Relaxed structures from a DFT study of interstitial O at the 1/2⟨110⟩ 60° dislocation in Al (Fm-3m)

They can include metastable forms and reference structures, such as a clean host or a free molecule. Learned potentials proposed many of the starting structures, and made any amorphous part.

The defect in the dipole's cell (Al630O), relaxed in PBEsol with the first 423 atoms held:
631
Lattice="43.3893 0 -0.7098 1.2841 27.7781 0.7352 0 0 8.5178" pbc="T T T"
Al 42.283 10.453 -0.291
Al 39.009 12.646 -0.262
Al 40.767 8.048 -0.192
Al 37.442 10.248 -0.186
Al 34.174 12.468 -0.155
Al 36.067 0.99 -0.058
Al 37.671 3.33 -0.068
Al 34.268 5.519 -0.109
Al 39.254 5.678 -0.104
Al 26.018 7.792 -0.125
Al 30.944 7.769 -0.119
Al 21.109 7.94 -0.125
Al 35.867 7.873 -0.133
Al 27.684 10.086 -0.096
Al 32.569 10.109 -0.125
Al 22.811 10.21 -0.08
Al 41.154 1.187 -0.003
Al 42.734 3.523 -0.03
Al 2.209 8.272 0.344
Al 3.698 10.674 0.251
Al 0.896 5.864 0.652
Al 2.873 1.386 0.794
Al 4.491 3.717 0.83
Al 39.265 24.295 0.781
Al 44.328 24.488 0.819
Al 40.845 26.63 0.753
Al 41.233 19.77 0.943
Al 42.745 22.14 0.854
Al 8.019 1.49 0.991
Al 42.991 15.171 1.014
Al 39.718 17.365 1.043
Al 13.153 1.408 1.09
Al 9.747 3.768 1.118
Al 6.125 5.994 1.135
Al 41.42 12.756 1.096
Al 38.171 14.949 1.142
Al 14.944 3.61 1.175
Al 43.195 8.152 1.166
Al 39.868 10.345 1.187
Al 36.594 12.546 1.214
Al 35.153 3.246 1.332
Al 31.78 5.468 1.298
Al 36.758 5.592 1.316
Al 16.768 5.804 1.251
Al 41.759 5.77 1.322
Al 11.492 6.012 1.274
Al 28.48 7.762 1.299
Al 33.406 7.808 1.298
Al 23.559 7.853 1.292
Al 18.676 8.045 1.302
Al 38.322 7.954 1.264
Al 13.914 8.303 1.338
Al 25.244 10.131 1.331
Al 30.127 10.079 1.312
Al 35.008 10.167 1.269
Al 31.75 12.417 1.305
Al 38.609 1.086 1.392
Al 40.196 3.424 1.367
Al 9.278 8.399 1.398
Al 20.391 10.314 1.353
Al 15.6 10.571 1.396
Al 22.07 12.585 1.393
Al 17.28 12.84 1.433
Al 10.841 10.766 1.463
Al 12.485 13.056 1.479
Al 18.94 15.113 1.468
Al 14.131 15.335 1.505
Al 9.285 15.421 1.545
Al 15.8 17.611 1.541
Al 2.543 26.828 1.519
Al 4.59 8.361 1.597
Al 6.091 10.733 1.584
Al 7.673 13.087 1.55
Al 4.438 15.35 1.617
Al 1.169 17.57 1.647
Al 6.042 17.709 1.586
Al 10.927 17.733 1.557
Al 2.744 19.945 1.594
Al 12.593 20.028 1.586
Al 7.667 20.05 1.58
Al 4.342 22.299 1.57
Al 14.298 22.302 1.631
Al 9.317 22.37 1.6
Al 5.97 24.639 1.578
Al 7.621 26.969 1.622
Al 2.851 12.971 1.67
Al 10.992 24.67 1.651
Al 12.698 26.944 1.728
Al 1.298 10.569 1.763
Al 1.9 3.621 2.147
Al 38.295 26.529 2.14
Al 0.314 1.288 2.159
Al 3.465 5.945 2.217
Al 41.802 24.394 2.223
Al 43.389 26.731 2.198
Al 5.437 1.463 2.298
Al 43.678 19.864 2.326
Al 40.24 22.048 2.268
Al 7.12 3.751 2.441
Al 43.83 12.869 2.449
Al 42.132 17.473 2.403
Al 38.805 19.665 2.425
Al 15.714 1.298 2.523
Al 10.59 1.477 2.476
Al 42.283 10.453 2.548
Al 40.58 15.061 2.495
Al 37.313 17.248 2.538
Al 17.508 3.488 2.596
Al 12.357 3.721 2.583
Al 40.767 8.048 2.648
Al 39.009 12.646 2.577
Al 35.76 14.847 2.631
Al 34.268 5.519 2.73
Al 19.304 5.694 2.663
Al 39.254 5.678 2.736
Al 14.176 5.92 2.684
Al 8.78 6.023 2.666
Al 26.018 7.792 2.714
Al 30.943 7.769 2.72
Al 21.109 7.94 2.714
Al 35.867 7.873 2.706
Al 16.274 8.166 2.736
Al 27.684 10.086 2.743
Al 32.569 10.109 2.714
Al 37.442 10.248 2.653
Al 34.174 12.468 2.684
Al 36.067 0.99 2.781
Al 41.154 1.187 2.837
Al 37.671 3.33 2.771
Al 42.734 3.523 2.809
Al 11.592 8.408 2.785
Al 22.811 10.21 2.76
Al 17.988 10.436 2.791
Al 13.221 10.698 2.846
Al 19.672 12.708 2.832
Al 6.946 8.365 2.88
Al 8.466 10.761 2.934
Al 14.886 12.964 2.875
Al 10.078 13.096 2.929
Al 16.541 15.235 2.907
Al 11.711 15.399 2.942
Al 5.264 13.044 3.023
Al 6.861 15.402 2.995
Al 3.602 17.651 3.031
Al 8.484 17.739 2.988
Al 13.367 17.689 2.969
Al 5.204 20.01 3.003
Al 15.051 19.967 3.008
Al 10.131 20.057 3.002
Al 1.852 22.226 2.984
Al 6.83 22.35 3.002
Al 11.806 22.353 3.037
Al 3.457 24.572 2.968
Al 8.481 24.676 3.034
Al 5.082 26.911 2.983
Al 3.698 10.674 3.091
Al 2.017 15.271 3.087
Al 13.506 24.626 3.097
Al 10.161 26.978 3.105
Al 2.209 8.272 3.184
Al 15.237 26.868 3.173
Al 0.896 5.864 3.491
Al 2.873 1.386 3.633
Al 39.265 24.295 3.62
Al 40.845 26.63 3.592
Al 4.491 3.717 3.669
Al 42.745 22.14 3.694
Al 44.328 24.488 3.658
Al 8.019 1.49 3.83
Al 41.233 19.77 3.782
Al 13.153 1.408 3.929
Al 41.42 12.756 3.935
Al 42.991 15.171 3.853
Al 39.718 17.365 3.882
Al 14.944 3.61 4.014
Al 9.747 3.768 3.958
Al 6.125 5.994 3.974
Al 43.195 8.152 4.005
Al 39.868 10.345 4.027
Al 38.171 14.949 3.981
Al 31.78 5.468 4.137
Al 16.768 5.804 4.09
Al 11.492 6.012 4.114
Al 28.48 7.762 4.138
Al 33.406 7.808 4.137
Al 23.559 7.853 4.131
Al 18.676 8.045 4.142
Al 38.322 7.954 4.104
Al 35.008 10.167 4.108
Al 31.75 12.417 4.145
Al 36.594 12.546 4.053
Al 38.609 1.086 4.231
Al 35.153 3.246 4.171
Al 40.196 3.424 4.206
Al 36.758 5.592 4.155
Al 41.759 5.77 4.161
Al 13.914 8.303 4.177
Al 9.278 8.399 4.238
Al 25.244 10.131 4.17
Al 30.127 10.079 4.152
Al 20.391 10.314 4.192
Al 15.6 10.571 4.235
Al 22.07 12.585 4.233
Al 10.841 10.766 4.302
Al 17.28 12.84 4.272
Al 12.485 13.056 4.318
Al 18.94 15.113 4.308
Al 14.131 15.335 4.344
Al 4.59 8.361 4.436
Al 6.091 10.733 4.423
Al 7.673 13.087 4.389
Al 9.285 15.421 4.384
Al 15.8 17.611 4.38
Al 6.042 17.709 4.425
Al 10.927 17.733 4.397
Al 2.744 19.945 4.433
Al 12.593 20.028 4.425
Al 7.667 20.05 4.419
Al 4.342 22.299 4.409
Al 9.317 22.37 4.44
Al 5.97 24.639 4.417
Al 2.543 26.828 4.358
Al 2.851 12.971 4.509
Al 4.438 15.35 4.456
Al 1.169 17.57 4.487
Al 14.298 22.302 4.47
Al 10.992 24.67 4.49
Al 7.621 26.969 4.461
Al 1.298 10.569 4.602
Al 12.698 26.944 4.567
Al 0.314 1.288 4.998
Al 1.9 3.621 4.986
Al 38.295 26.529 4.98
Al 43.389 26.731 5.037
Al 5.437 1.463 5.137
Al 3.465 5.945 5.056
Al 40.24 22.048 5.107
Al 41.802 24.394 5.062
Al 42.132 17.473 5.243
Al 43.678 19.864 5.165
Al 10.59 1.477 5.316
Al 7.12 3.751 5.281
Al 43.83 12.869 5.289
Al 40.58 15.061 5.334
Al 38.805 19.665 5.265
Al 15.714 1.298 5.362
Al 17.508 3.488 5.436
Al 12.357 3.721 5.422
Al 42.283 10.453 5.387
Al 39.009 12.646 5.417
Al 37.313 17.248 5.377
Al 19.304 5.694 5.502
Al 14.176 5.92 5.523
Al 8.78 6.023 5.506
Al 35.867 7.873 5.545
Al 40.767 8.048 5.487
Al 37.442 10.248 5.493
Al 34.174 12.468 5.523
Al 35.76 14.847 5.471
Al 36.067 0.99 5.62
Al 37.671 3.33 5.61
Al 42.734 3.523 5.648
Al 34.268 5.519 5.57
Al 39.254 5.678 5.575
Al 26.018 7.792 5.553
Al 30.944 7.769 5.56
Al 21.109 7.94 5.553
Al 16.274 8.166 5.576
Al 11.592 8.408 5.624
Al 27.684 10.086 5.582
Al 32.569 10.109 5.554
Al 22.811 10.21 5.599
Al 17.988 10.436 5.63
Al 41.154 1.187 5.676
Al 6.946 8.365 5.72
Al 13.221 10.698 5.685
Al 19.672 12.708 5.671
Al 14.886 12.964 5.714
Al 16.541 15.235 5.746
Al 8.466 10.761 5.773
Al 10.078 13.096 5.768
Al 6.861 15.402 5.835
Al 11.711 15.399 5.781
Al 8.484 17.739 5.827
Al 13.367 17.689 5.809
Al 5.204 20.01 5.842
Al 15.051 19.967 5.847
Al 10.131 20.057 5.841
Al 1.852 22.226 5.823
Al 6.83 22.35 5.841
Al 3.457 24.572 5.807
Al 5.082 26.911 5.823
Al 3.698 10.674 5.93
Al 5.264 13.044 5.863
Al 2.017 15.271 5.926
Al 3.602 17.651 5.871
Al 11.806 22.353 5.877
Al 13.506 24.626 5.936
Al 8.481 24.676 5.873
Al 10.161 26.978 5.945
Al 2.209 8.272 6.023
Al 15.237 26.868 6.012
Al 0.896 5.864 6.33
Al 40.845 26.63 6.432
Al 2.873 1.386 6.472
Al 4.491 3.717 6.508
Al 42.745 22.14 6.533
Al 39.265 24.295 6.459
Al 44.328 24.488 6.497
Al 41.233 19.77 6.622
Al 8.019 1.49 6.669
Al 42.991 15.171 6.692
Al 39.718 17.365 6.722
Al 13.153 1.408 6.769
Al 9.747 3.768 6.797
Al 6.125 5.994 6.814
Al 43.195 8.152 6.845
Al 41.42 12.756 6.775
Al 38.171 14.949 6.82
Al 14.944 3.61 6.853
Al 16.768 5.804 6.929
Al 38.322 7.954 6.943
Al 35.008 10.167 6.948
Al 39.868 10.345 6.866
Al 36.594 12.546 6.893
Al 35.153 3.246 7.01
Al 40.196 3.424 7.046
Al 31.78 5.468 6.976
Al 36.758 5.592 6.995
Al 41.759 5.77 7
Al 11.493 6.012 6.953
Al 28.48 7.762 6.977
Al 33.406 7.808 6.976
Al 23.559 7.853 6.971
Al 18.676 8.045 6.981
Al 13.914 8.303 7.016
Al 25.244 10.131 7.01
Al 30.127 10.079 6.991
Al 20.391 10.314 7.032
Al 31.75 12.417 6.984
Al 38.609 1.086 7.071
Al 9.278 8.399 7.077
Al 15.6 10.571 7.074
Al 10.841 10.766 7.142
Al 22.07 12.585 7.072
Al 17.28 12.84 7.112
Al 18.94 15.113 7.147
Al 7.673 13.087 7.228
Al 12.485 13.056 7.157
Al 14.131 15.335 7.183
Al 9.285 15.421 7.223
Al 15.8 17.611 7.219
Al 10.927 17.733 7.236
Al 4.342 22.299 7.248
Al 2.543 26.828 7.197
Al 4.59 8.361 7.275
Al 6.091 10.733 7.262
Al 2.851 12.971 7.348
Al 4.438 15.35 7.295
Al 1.169 17.57 7.326
Al 6.042 17.709 7.265
Al 2.744 19.945 7.273
Al 12.593 20.028 7.264
Al 7.667 20.05 7.258
Al 14.298 22.302 7.31
Al 9.317 22.37 7.279
Al 5.97 24.639 7.256
Al 10.992 24.67 7.33
Al 7.621 26.969 7.301
Al 1.298 10.569 7.442
Al 12.698 26.944 7.406
Al 0.314 1.288 7.838
Al 1.9 3.621 7.826
Al 38.295 26.529 7.819
Al 3.465 5.945 7.895
Al 40.24 22.048 7.947
Al 41.802 24.394 7.901
Al 43.389 26.731 7.876
Al 5.437 1.463 7.977
Al 43.678 19.864 8.005
Al 7.12 3.751 8.12
Al 43.83 12.869 8.128
Al 42.132 17.473 8.082
Al 38.805 19.665 8.104
Al 15.714 1.298 8.202
Al 10.59 1.477 8.155
Al 40.58 15.061 8.174
Al 37.313 17.248 8.217
Al 17.508 3.488 8.275
Al 12.357 3.721 8.262
Al 19.304 5.694 8.341
Al 8.78 6.023 8.345
Al 35.76 14.847 8.31
Al 14.176 5.92 8.362
Al 16.274 8.166 8.415
Al 11.592 8.408 8.464
Al 17.988 10.436 8.47
Al 13.221 10.698 8.524
Al 19.672 12.708 8.511
Al 6.946 8.365 8.559
Al 8.466 10.761 8.613
Al 14.886 12.964 8.553
Al 10.078 13.096 8.607
Al 16.541 15.235 8.586
Al 11.711 15.399 8.621
Al 13.367 17.689 8.648
Al 3.457 24.572 8.647
Al 5.264 13.044 8.702
Al 6.861 15.402 8.674
Al 3.602 17.651 8.71
Al 8.484 17.739 8.667
Al 5.204 20.01 8.681
Al 15.051 19.967 8.687
Al 10.131 20.057 8.68
Al 1.852 22.226 8.663
Al 6.83 22.35 8.681
Al 11.806 22.353 8.716
Al 8.481 24.676 8.713
Al 5.082 26.911 8.662
Al 2.017 15.271 8.766
Al 13.506 24.626 8.776
Al 10.161 26.978 8.784
Al 15.237 26.868 8.852
Al 25.909 0.882 -0.274
Al 20.819 1.067 -0.307
Al 30.992 0.854 -0.168
Al 27.617 3.153 -0.196
Al 22.581 3.279 -0.238
Al 24.313 5.52 -0.173
Al 32.642 3.181 -0.118
Al 29.293 5.449 -0.141
Al 29.327 12.391 -0.082
Al 30.941 14.73 -0.086
Al 24.479 12.48 -0.043
Al 26.125 14.75 -0.014
Al 29.335 19.412 0.072
Al 24.7 19.511 0.139
Al 27.082 21.773 0.216
Al 32.48 21.826 0.332
Al 28.854 24.056 0.343
Al 23.628 24.223 0.302
Al 25.437 26.433 0.384
Al 30.597 26.334 0.466
Al 34.119 24.101 0.621
Al 35.74 26.431 0.663
Al 37.712 21.952 0.806
Al 23.364 0.971 1.123
Al 18.269 1.179 1.109
Al 36.402 19.544 1.12
Al 28.453 0.849 1.188
Al 25.103 3.201 1.199
Al 20.05 3.377 1.177
Al 21.815 5.598 1.24
Al 34.914 17.145 1.213
Al 33.53 0.909 1.315
Al 30.129 3.145 1.262
Al 26.806 5.468 1.261
Al 33.349 14.775 1.279
Al 26.901 12.413 1.359
Al 28.538 14.705 1.375
Al 23.723 14.85 1.429
Al 30.149 17.05 1.371
Al 31.666 19.453 1.427
Al 25.39 17.109 1.46
Al 20.624 17.386 1.511
Al 27.025 19.38 1.523
Al 22.338 19.655 1.572
Al 17.502 19.879 1.588
Al 29.819 21.796 1.641
Al 24.404 21.902 1.629
Al 19.298 22.125 1.64
Al 26.244 24.106 1.72
Al 21.083 24.335 1.706
Al 16.024 24.548 1.694
Al 28.02 26.36 1.811
Al 22.875 26.54 1.777
Al 17.781 26.762 1.766
Al 31.486 24.069 1.861
Al 33.178 26.356 1.996
Al 35.141 21.873 2.071
Al 36.713 24.195 2.149
Al 20.821 1.066 2.534
Al 25.91 0.881 2.564
Al 27.617 3.151 2.647
Al 22.58 3.279 2.605
Al 30.991 0.854 2.673
Al 32.641 3.181 2.72
Al 29.294 5.45 2.699
Al 24.314 5.52 2.668
Al 32.522 17.087 2.722
Al 34.022 19.459 2.71
Al 29.328 12.391 2.759
Al 24.478 12.481 2.798
Al 30.94 14.728 2.754
Al 26.126 14.752 2.825
Al 27.776 17.021 2.838
Al 21.331 14.981 2.868
Al 23.011 17.247 2.909
Al 18.221 17.505 2.949
Al 29.338 19.414 2.906
Al 24.699 19.512 2.969
Al 19.934 19.774 3.001
Al 27.091 21.782 3.018
Al 21.828 22.017 3.054
Al 16.794 22.223 3.059
Al 23.628 24.225 3.119
Al 18.551 24.448 3.123
Al 32.482 21.826 3.17
Al 28.865 24.067 3.158
Al 25.441 26.441 3.201
Al 20.328 26.647 3.192
Al 30.602 26.336 3.301
Al 34.128 24.102 3.457
Al 35.741 26.432 3.501
Al 37.714 21.952 3.645
Al 18.272 1.178 3.949
Al 28.454 0.842 4.029
Al 23.371 0.958 3.962
Al 25.103 3.195 4.04
Al 20.051 3.376 4.018
Al 36.404 19.545 3.96
Al 30.13 3.148 4.101
Al 26.805 5.468 4.101
Al 21.814 5.599 4.081
Al 33.351 14.776 4.119
Al 34.915 17.144 4.053
Al 33.533 0.911 4.153
Al 26.901 12.415 4.199
Al 28.537 14.71 4.214
Al 30.147 17.054 4.211
Al 23.723 14.849 4.267
Al 25.385 17.097 4.296
Al 27.025 19.33 4.331
Al 31.66 19.458 4.267
Al 20.625 17.387 4.352
Al 22.343 19.656 4.412
Al 17.5 19.879 4.427
Al 29.83 21.805 4.472
Al 24.409 21.898 4.453
Al 19.302 22.126 4.481
Al 26.174 24.133 4.462
Al 21.093 24.335 4.547
Al 16.025 24.549 4.533
Al 28.036 26.362 4.639
Al 22.884 26.531 4.619
Al 17.78 26.763 4.606
Al 31.538 24.077 4.698
Al 33.193 26.366 4.834
Al 35.144 21.872 4.909
Al 36.713 24.196 4.988
Al 25.914 0.88 5.406
Al 20.822 1.064 5.372
Al 22.584 3.276 5.443
Al 31 0.861 5.512
Al 27.619 3.151 5.484
Al 24.314 5.521 5.507
Al 29.293 5.452 5.539
Al 34.017 19.459 5.548
Al 32.643 3.182 5.559
Al 29.327 12.393 5.595
Al 24.478 12.48 5.634
Al 30.941 14.731 5.594
Al 32.523 17.086 5.559
Al 26.126 14.752 5.663
Al 21.332 14.983 5.709
Al 27.773 17.022 5.685
Al 23.014 17.251 5.749
Al 29.319 19.417 5.747
Al 18.221 17.507 5.788
Al 24.717 19.513 5.809
Al 19.939 19.778 5.84
Al 27.067 21.62 5.844
Al 21.852 22.024 5.893
Al 16.792 22.223 5.898
Al 32.49 21.825 6.011
O 27.134 23.495 5.963
Al 28.968 24.079 6.014
Al 23.672 24.22 5.971
Al 18.55 24.449 5.963
Al 25.449 26.428 6.047
Al 20.334 26.645 6.033
Al 30.626 26.345 6.146
Al 34.134 24.105 6.297
Al 35.742 26.433 6.342
Al 37.713 21.952 6.485
Al 23.37 0.96 6.802
Al 18.271 1.178 6.787
Al 36.402 19.544 6.797
Al 28.453 0.844 6.864
Al 30.129 3.148 6.941
Al 25.104 3.197 6.878
Al 20.051 3.376 6.855
Al 26.806 5.47 6.939
Al 21.815 5.599 6.919
Al 34.914 17.144 6.891
Al 33.532 0.911 6.993
Al 26.901 12.415 7.038
Al 33.351 14.774 6.958
Al 30.148 17.055 7.049
Al 28.537 14.71 7.054
Al 23.723 14.85 7.106
Al 25.388 17.1 7.136
Al 31.657 19.453 7.102
Al 20.625 17.387 7.191
Al 27.023 19.339 7.222
Al 22.345 19.656 7.246
Al 17.501 19.879 7.266
Al 29.841 21.795 7.331
Al 24.407 21.891 7.32
Al 19.302 22.125 7.317
Al 21.095 24.335 7.384
Al 16.025 24.549 7.372
Al 17.779 26.763 7.446
Al 26.177 24.124 7.485
Al 31.526 24.078 7.54
Al 28.03 26.354 7.505
Al 22.884 26.531 7.456
Al 35.138 21.872 7.749
Al 33.186 26.366 7.677
Al 36.709 24.195 7.83
Al 32.523 17.086 8.398
Al 34.019 19.457 8.386
Al 21.331 14.982 8.547
Al 27.775 17.018 8.525
Al 23.012 17.249 8.587
Al 18.22 17.506 8.626
Al 19.934 19.775 8.677
Al 21.83 22.017 8.733
Al 16.795 22.224 8.736
Al 18.552 24.449 8.799
Al 20.329 26.646 8.87
